rev-vdW-DF2 run on N adatom on free-standing monolayer GaSe (remark: the same atoms are lower as another defect; not checked against measurements) finished: binding energy of the free neutral atom to the sheet (positive if bound) = 1.70 eV
rev-vdW-DF2 run on single Au atom adsorbed on a free-standing 2H-WS2 monolayer at +2% biaxial strain (remark: not checked against measurements) finished: binding energy of the free neutral atom to the sheet (positive if bound) = 0.84 eV